DFT results

Formula, System, Functional, Remark, "log_10 r for barrier crossing from the gas phase (r in s⁻¹ per unoccupied site, p = 1 Torr, T = 100 °C)", "log_10 r for barrier crossing from the gas phase (r in s⁻¹ per unoccupied site, p = 1 Torr, T = 200 °C)", "log_10 r for barrier crossing from the gas phase (r in s⁻¹ per unoccupied site, p = 1 Torr, T = 300 °C)", "log_10 r for barrier crossing from the gas phase (r in s⁻¹ per unoccupied site, p = 1 Torr, T = 400 °C)"
low-cristobalite SiO₂(101) carrying 4.9 single (Q³) SiOH groups per 100 Å², "reaction Si-O-H* + InMe3 → Si-O-InMe2* + CH4 (next cycle's ligand exchange; following O-H* + SiCl4 → O-SiCl3* + HCl and then O-SiCl3* + H2O → O-SiCl2(OH)* + HCl and then O-SiCl2(OH)* + H2O → O-SiCl(OH)2* + HCl and then O-SiCl(OH)2* + H2O → O-Si(OH)3* + HCl; the grafted Si is bonded to one O of the surface), 1.63 nm² cell", transition-state theory on RPBE//r2SCAN+rVV10, r2SCAN+rVV10 missed its lab check on barriers, -7.8, -6.0, -4.8, -3.9